DFT results

Task: estimate the r2SCAN result for Ta2NbN3S3 (Pmmn).
Answer: net moment 0.00 μB per atom

Task: estimate the r2SCAN result for Th2MgCu2P4 (R-3m).
Answer: net moment 0.00 μB per atom

Task: estimate the r2SCAN result for TlNdS2 (Fd-3m) (remark: 4f moments left out).
Answer: net moment 0.00 μB per atom

Q: What does r2SCAN give for LiTlHgO3 (C2/m)?
A: The net moment is 0.00 μB per atom.

Q: What does r²SCAN+rVV10 give for BaAcSb (I4/mmm)?
A: The net moment is 0.00 μB per atom.

Task: estimate the r2SCAN result for BeP2O4F4 (I-42d).
Answer: net moment 0.00 μB per atom

Task: estimate the r2SCAN result for PtBe (P2_13).
Answer: net moment 0.00 μB per atom

Task: estimate the PBE result for BiVO4 (Cmcm).
Answer: net moment 0.00 μB per atom

Task: estimate the r2SCAN result for Ca2Au2BiSb (P3m1).
Answer: net moment 0.00 μB per atom

Task: estimate the r²SCAN+rVV10 result for nordenskiöldine (CaSn(BO3)2).
Answer: net moment 0.00 μB per atom

Task: estimate the r2SCAN result for Ag7Sn (P-6m2).
Answer: net moment 0.00 μB per atom

Task: estimate the r2SCAN result for Na3TbHg2Pb2 (Fmm2) (remark: 4f moments left out).
Answer: net moment 0.00 μB per atom

Q: What does r2SCAN give for CsY3S4 (R-3m)?
A: The net moment is 0.00 μB per atom.

Q: What does r2SCAN give for Ba2LuPaO6 (Fm-3m)?
A: The net moment is 0.00 μB per atom.

Task: estimate the PBEsol result for C15 TaV2 (Fd-3m).
Answer: net moment 0.00 μB per atom

Task: estimate the r2SCAN result for Lu(BF4)F2 (P-4m2).
Answer: net moment 0.00 μB per atom

Task: estimate the r2SCAN result for Li2AgSn (F-43m).
Answer: net moment 0.00 μB per atom

Q: What does r²SCAN+rVV10 give for Na2Li3Hg2Bi5 (I4mm)?
A: The net moment is 0.00 μB per atom.

Q: What does r²SCAN+rVV10 give for LiSnS2 (R-3m)?
A: The net moment is 0.00 μB per atom.

Q: What does HSE06 give for antiperovskite Sr3SbN?
A: The net moment is 0.00 μB per atom.

Task: estimate the PBEsol result for W3O6(BO3)2 (P1).
Answer: net moment 0.00 μB per atom

Q: What does r²SCAN+rVV10 give for Cs2TeSeS (P2_1)?
A: The net moment is 0.00 μB per atom.

Task: estimate the r²SCAN+rVV10 result for Tl3(BH4)Br2 (Cmcm).
Answer: net moment 0.00 μB per atom

Task: estimate the r2SCAN result for RbAlSi (P4/nmm).
Answer: net moment 0.00 μB per atom

Task: estimate the r2SCAN result for Hf2Ta3Pd (P4/mmm).
Answer: net moment 0.00 μB per atom

Task: estimate the rev-vdW-DF2 result for Sr2Tl2N (Pmmn).
Answer: net moment 0.00 μB per atom

Task: estimate the r2SCAN result for LuNiOsSi2 (I-4m2).
Answer: net moment 0.00 μB per atom

Q: What does r2SCAN give for BaAg2Hg2O4 (P4/nbm)?
A: The net moment is 0.00 μB per atom.

Task: estimate the r²SCAN+D4 result for ordered Ga0.5Al0.5Cl2 (Pnma).
Answer: net moment 0.00 μB per atom

Task: estimate the r2SCAN result for RbCdAs3O6 (P3).
Answer: net moment 0.00 μB per atom

Task: estimate the r2SCAN result for ordered BaIn1.5Ga2.5 (P-4m2).
Answer: net moment 0.00 μB per atom

Task: estimate the r²SCAN+rVV10 result for KAu4In4 (I4/m).
Answer: net moment 0.00 μB per atom